{"formula": "hydroxylated (0001) surface of wurtzite-type ZnO, bearing 5.6 bridging OH groups per square nanometre", "case": "reaction O-H* + ZnMe2 → O-ZnMe* + CH4 (first ligand exchange), 1.08 nm² slab cell", "xc": "RPBE//r²SCAN+rVV10", "remark": "r2SCAN+rVV10 missed its lab check on barriers; a higher saddle may lie on the way; the polar slab has an unscreened field; the saddle covers only a later part of the step; the saddle covers only part of the step", "Ea,rev (from adsorbed products) [eV]": 1.11}
{"formula": "Si dangling bond bonded to two C atoms and one N atom near the interface between nitrided SiO₂ and 4H-SiC(112̄0)", "case": "0.6 Å into the 4H-SiC from interface 1, total charge 0, reaction: Si• + H2O → Si-OH + H", "xc": "LC-ωPBE", "remark": "one path at one site in one model; the bonds that change differ from those named; not checked against measurements", "reverse reaction barrier [eV]": 1.32}
{"formula": "H-covered Si(100)-(2×1) at 1 ML (one H per dimer atom)", "case": "reaction Si-H* + MnCp2 → Si-Mn(C5H5)* + CpH (ligand exchange on a hydrogen-ended surface), 1.18 nm² slab cell", "xc": "rev-vdW-DF2//r²SCAN+rVV10", "remark": "not checked against measurements; a higher saddle may lie on the way; a spin crossing wasn't calculated; its electronic state is in doubt; the path was followed in a higher electronic state; the saddle covers only a later part of the step; the saddle covers only part of the step", "Ea,rev (from adsorbed products) [eV]": 0.47}
{"formula": "hydroxylated anatase TiO₂(001) (4.7 terminal OH nm⁻²)", "case": "reaction O-H* + SiH(NMe2)3 → O-SiH(NMe2)2* + HNMe2 (first ligand exchange), 1.28 nm² slab cell", "xc": "r²SCAN+rVV10", "remark": "this method missed its lab check on barriers; a barrierless path may exist; a higher saddle may lie on the way; a lower path may exist; the saddle covers only a later part of the step; the saddle covers only part of the step", "Ea,rev (from adsorbed products) [eV]": 0.47}
{"formula": "a-Si₃N₄ (4.3 F nm⁻², 4.3 NH nm⁻²)", "case": "etch step (*N)2(*NH)SiF + HF(g) → (*N)2SiF2···*NH2 (HF adding across the Si-N back bond (to *NH)), reactive Si (initial bond lengths to F, N, N, N of 1.59, 1.69, 1.80, 1.84 Å), 1.16 nm² supercell", "xc": "HSE06-D3(BJ)//r²SCAN+rVV10", "remark": "r2SCAN+rVV10 missed its lab check on barriers; its edge-sharing tetrahedra may be unusually reactive; one patch of a glass that a learned potential made; one site of one small amorphous model; other bonds change too; the surface is metastable, as it has a lower form", "reverse barrier height [eV]": 4.03}
{"formula": "bare Co(0001)", "case": "reaction WF6 → WF5* + F* (dissociative adsorption), 0.84 nm² cell", "xc": "RPBE//r²SCAN+rVV10", "remark": "r2SCAN+rVV10 missed its lab check on barriers; a higher saddle may lie on the way; the saddle covers only a later part of the step; the saddle covers only part of the step", "activation energy of the reverse reaction [eV]": 0.20}
{"formula": "fluorinated (111)-oriented slab of bixbyite In₂O₃ with 3.4 × 10¹⁴ fluorine atoms per cm²", "case": "ligand transfer F* + AlCl(CH3)2 → CH3* + AlFCl(CH3), which hands CH3 to a top In atom (originally bonded to 3 O and 3 F; already with 2 CH3 in place of as many F; already 2.7 Å from its original site), lateral cell area of 1.78 nm²", "xc": "rev-vdW-DF2//r²SCAN+rVV10", "remark": "r2SCAN+rVV10 missed its lab check on barriers; other bonds change too; the barrier may be largely the molecule's release from another site", "reverse activation barrier relative to the adsorbed products [eV]": 1.27}
{"formula": "Si₀.₅Ge₀.₅(100)-(2×1):Cl (one Cl per dimer atom)", "case": "etch step (*Si)SiCl3 + HCl(g) → *SiH + SiCl4(g) (HCl breaking the last Si-Si back bond; once the site has reacted with 2 HCl), at the Si initially coordinated to three Cl (2.04, 2.04, 2.04 Å) and one Si (2.38 Å), cleavage of its 2.38 Å bond, 1.22 nm² surface cell", "xc": "HSE06-D3(BJ)//r²SCAN+rVV10", "remark": "r2SCAN+rVV10 missed its lab check on barriers; a higher saddle may lie on the way; a lower path may exist; includes the strain of a crowded layer; may include the relief of strain in an etched pit; one random arrangement of the alloy", "Ea,rev (from adsorbed products) [eV]": 3.36}